Calculated properties

r2SCAN molecular dynamics run on pristine (100) facet of VN, recoil ejection of V from the surface, V sitting 0.33 Å below the top atom, 5-fold coordinated to substrate N, one run after a 8.125 eV kick straight out along the normal, lateral cell area 0.67 nm², 0 K finished: largest force drawing V back toward the surface = 3.91 eV/Å, height gained by the vanadium atom at the force maximum = 1.68 Å, ejection angle from the surface normal as the V clears the surface = 7 °, E_∥ of V as it clears the surface = 0.01 eV, kinetic energy E_k of the slab as the vanadium atom comes free of the surface = 0.57 eV, max atomic displacement (slab atoms, at the time of V escape) = 0.24 Å